How well do first-principles methods describe tetragonal PbSnF4 (P4/nmm)?

Density: calculated: HSE06 6.44 g/cm³; PBE 6.16 g/cm³ | experiment: 6.57 g/cm³ (tetragonal, X-ray density)